Computed values

1. Ag2HgSiSe3S (Pmn21): G₀W₀@r2SCAN (with r2SCAN's spin-orbit coupling added) computed lowest direct energy gap at the G0W0 level including spin–orbit interaction 1.33 eV, computed minimum direct gap minus fundamental gap from G0W0 with spin-orbit coupling 0.00 eV
2. Ca3SnTe4 (Cmmm): r2SCAN+rVV10 magnetic moment per atom 0.00 μB per atom
3. Rh7B3 (P63mc), interstitial S atom: r2SCAN meta-GGA (remark: with one B atom pushed out of its site) excess volume of the cell with one added S atom over the pristine cell 15.7 Å3
4. HfNiPb (F-43m): r2SCAN meta-GGA formation energy -0.40 eV/atom
5. La3CoSn7 (Amm2), (001) surface: r2SCAN meta-GGA ΔE_ads of undissociated H2O at the r²SCAN level -0.67 eV
6. cubic perovskite SrTaO3(100) surface (Pm-3m): r2SCAN+rVV10 surface energy γ 1.37 J/m2
7. Mo3Zn2N (P4132): r2SCAN+rVV10 computed bandgap 0.00 eV
8. SrCd2Ge2 (I4/mmm): r2SCAN meta-GGA incompressibility 54 GPa
9. wurtz-stannite Ag2CdSiS4, interstitial Li atom: the study of a defect (r2SCAN, against HSE06's band edges) defect formation energy at mid-gap under the most favorable growth conditions 1.15 eV, interstitial E_f at E_F = E_g/2 (elemental chemical potential) -1.11 eV
10. Zr3GeO8 (P-43m): HSE06 hybrid DFT computed bandgap 5.70 eV
11. YPS4 (I41/acd): r2SCAN+rVV10 mass density 3.05 g/cm^3, formation energy ΔE_cp relative to the most competing phases -101 meV atom⁻¹, cohesive energy 4.60 eV/atom
12. Cu3Au2 (P4/m), (111) surface: r2SCAN meta-GGA surface energy γ 1.33 J/m2; vs expt.: Cu0.6Au0.4 (alloy): mean surface energy 0.93 J/m² (1123 K)